At the r²SCAN50 level, MgHg4S2Se3 (Imm2) shows a calculated band gap of 2.76 eV.

At the HSE06+D3 level, an As-on-S substitution in SiSSe (C2/m, no. 12) (x_As = 25%) shows a lattice constant a of 11.77 Å, a lattice constant b of 5.745 Å, a lattice constant c of 5.522 Å, a mean distance from the doped site to its 2 nearest neighbours of 2.347 Å and a change in volume per atom of 1.143 %.

According to SCAN+rVV10, a (110)-oriented surface of GaZr₂Y (Cmcm, no. 63) (12.5 Å thick film) (remark: doubtful: it includes the strain energy of another functional's geometry) has a surface energy of 1.73 J/m².

At the r²SCAN+rVV10 level, the (110) surface of Zr2NbCN2 (I4/mmm) (9.0 Å film) shows a surface energy of 1.91 J/m².

At the DFT (r2SCAN) level, a (10-10)-oriented surface of RuV₃Zr₂ (P6₃/mmc, no. 194) (13.6 Å thick film) shows a work function of 3.48 eV.

According to hybrid DFT (HSE06), a neutral S-on-Se antisite in V₅Se₂S₂ (C2/m, no. 12) (pure-element reservoirs, 27-atom supercell) (remark: doubtful: it includes the strain energy of another functional's geometry) has a formation energy of -0.47 eV.

According to hybrid DFT (HSE06), a neutral Sn-on-Zn antisite (4-fold site) in Sn₄Zn₃AgBa₂ (P-4m2, no. 115) (30-atom host supercell) has a density of states within about 0.4 eV of the Fermi level of 0.266 states/eV per atom.

At the DFT-PBEsol level, a neutral In vacancy in InRhLa (P31m, no. 157) (pure-element reservoirs, 27-atom supercell) shows a formation energy of 2.00 eV.

At the rVV10 level, a neutral Se vacancy (site 3 of 3) in Nb2SSe3 (P-6m2) (36-atom cell) shows a density of states within about 0.4 eV of the Fermi level of 0.740 states/eV per atom.

According to vdW-DF, a neutral Al vacancy (4-fold site) in LaIr2CoAl4 (R-3m) (32-atom cell, from the pure elements) (remark: doubtful: it includes the strain energy of another functional's geometry) has a formation energy of 2.11 eV.

According to BEEF-vdW, BiSb₂GaSe₆ (Cm, no. 8) has an electron effective mass of 0.31 electron masses.

According to DFT (r2SCAN), an O-on-N substitution (site 2 of 2) in Ga₆N₂PAs₃ (P1, no. 1) (on 1 of 4 sublattice sites) has a density of states within about 0.4 eV of the Fermi level of 0.108 states/eV per atom.

At the WC level, the (010) surface of SrAu2SiSe4 (I222) (19.3 Å film) shows a calculated band gap of 1.35 eV.

At the DFT-PBEsol level, a (100)-oriented surface of ZnYSbO (P4/nmm, no. 129) (6.1 Å thick film) (remark: doubtful) shows a work function of 3.13 eV.

At the DFT (r2SCAN) level, a neutral C-on-S antisite in Hf₈C₃N₃S₂ (P-3m1, no. 164) (pure-element reservoirs, 48-atom supercell) (remark: doubtful) shows a formation energy of 1.92 eV.

According to DFT-PBEsol, the (100) surface of InGa4P2As3 (I-4m2) (8.0 Å film) has an ionization energy of 5.03 eV.